Simulation summary

Task: estimate the HSE06 ΔSCF on r2SCAN+rVV10 geometries result for a C atom (in a molecule with no bond to the surface; bonded to 3 H and N; one of 8 alike) of intact adsorbed Sn(NMe2)4 on amorphous SiO2 with 4.1 OH per nm² (coverage 0.69 per nm²) (remark: not checked against measurements; one small patch, and a learned potential made the glass; the surface is metastable, as it has a lower form; at best metastable, as a reacted form is lower).
Answer: ΔBE(C 1s) relative to C bound to 3 H and N in TDMASn vapor 0.59 eV

Task: estimate the r2SCAN ΔSCF on r2SCAN+rVV10 geometries result for a C atom (in C2H6Al; bonded to 3 H and Al; one of 2 alike) of reacted AlMe3 (split into C2H6Al (on O) and CH3 (on Al)) on amorphous Al₂O₃ with 7.2 OH groups/nm² (surface coverage 0.90 nm⁻²) (remark: not checked against measurements; one small patch, and a learned potential made the glass; the surface is metastable, as it has a lower form; other products may be lower).
Answer: C 1s binding energy shift relative to C bonded to 3 H and Al in gas-phase trimethylaluminum -1.43 eV, initial-state C 1s CLS (ref.: C bonded to 3 H and Al in gas-phase TMA, AlMe3) -0.60 eV and final-state (screening) part of the C 1s shift (relative to C bonded to 3 H and Al in gaseous AlMe3) -0.83 eV

Task: estimate the PBEsol ΔSCF on r2SCAN+rVV10 geometries result for a C atom (in C6H19N2Si, which has no bond to the surface; bonded to 3 H and N; C-N 1.49 Å; one of 3 alike) of reacted SiMe2(NMe2)2 (turned into C6H19N2Si (with H from the slab, with no bond to the surface)) on Ru(0001) surface with a monolayer of hydrogen adsorbed at fcc hollow sites (surface coverage 0.99 nm⁻²) (remark: not checked against measurements; other products may be lower; the hole is probably overscreened in this small cell; a charge-transfer final state, so the main line may lie higher).
Answer: C 1s core-level shift (CLS) referenced to C with 3 H and one N as neighbors in the free SiMe2(NMe2)2 molecule, with the adsorbate-free substrate's work function added 1.10 eV

Task: estimate the HSE06 ΔSCF on r2SCAN+rVV10 geometries result for a C atom (bonded to 3 H and Al, and to Hf of the surface; one of 2 alike) of intact adsorbed AlMe3 on monoclinic HfO₂(1̄11) hydroxylated to 2.3 bridged and 2.3 terminal OH groups/nm² (surface coverage 0.76 nm⁻²) (remark: not checked against measurements).
Answer: C 1s binding energy shift relative to C bonded to 3 H and Al in gas-phase trimethylaluminum -1.30 eV

Task: estimate the PBEsol ΔSCF on r2SCAN+rVV10 geometries result for a C atom (in C5H13O2Si; bonded to 3 H and C) of reacted Si(nPr)(OMe)3 (split into C5H13O2Si (on Mo) and CH3O (on Mo)) on adsorbate-free Mo (110) facet (surface coverage 0.65 nm⁻²) (remark: not checked against measurements; other products may be lower).
Answer: core-level C 1s binding-energy shift (relative to C bonded to 3 H and C in gaseous Si(nPr)(OMe)3, after adding the adsorbate-free surface's work function) -0.89 eV